Simulation summary

slab model of the orthorhombic Pca21 ZrO2 (110) surface (free-standing, 8 cation layers), polar axis c, with 3 × (O replaced by NH) on each face per 37 Å² cell by r²SCAN+rVV10 (remark: not checked against measurements; sensitive to the arrangement of H) => average cation–NH bond length for NH coordinated to 3 cations on the lower-vacuum-level face 2.27 angstrom, mean net charge per NH from Bader analysis (bound to 3 cations, lower-vacuum-level face) -1.22 e, average cation–NH2 bond length for NH2 coordinated to 2 cations on the lower-vacuum-level face 2.44 angstrom, mean net charge per NH2 from Bader analysis (bound to 2 cations, lower-vacuum-level face) -0.69 e, mean d(M–O_3c) on the lower-E_vac face 2.14 angstrom, mean net Bader charge of O with 3 nearest-neighbor cations at the face with the lower E_vac -1.33 e